Simulation summary

Ba2Ti2NF9 [P2]
functional: r2SCANh
heat of formation: -3.76 eV atom⁻¹

MnCo2As [Fm-3m]
functional: DFT-r2SCAN
heat of formation: -0.19 eV atom⁻¹

Cu2Be13Te14 [P3m1]
functional: r2SCAN+rVV10
heat of formation: -0.40 eV atom⁻¹

HgIn2S4 [R-3m]
functional: HSE06+D3
heat of formation: -0.50 eV atom⁻¹

Zn2InOF5 [Cmm2]
functional: r2SCAN+rVV10
heat of formation: -2.48 eV atom⁻¹

Sr4TaO6 [P4/mmm]
functional: DFT-r2SCAN
heat of formation: -2.99 eV atom⁻¹

foordite (SnNb2O6)
functional: DFT-r2SCAN
heat of formation: -2.59 eV atom⁻¹

Li2ZnTiO4 [C2/m], spin-paired calculation
functional: r2SCAN+U
heat of formation: -2.51 eV atom⁻¹

Tm5Pb2Ge2 [Cmce]
functional: DFT-r2SCAN
heat of formation: -0.84 eV atom⁻¹

Zr3NbNi2 [Fd-3m]
functional: DFT-r2SCAN
heat of formation: -0.20 eV atom⁻¹

Ge5Si [C2221]
functional: r2SCANh
heat of formation: 0.19 eV atom⁻¹

SnNb2O4 [R3m]
functional: r2SCAN+rVV10
heat of formation: -2.21 eV atom⁻¹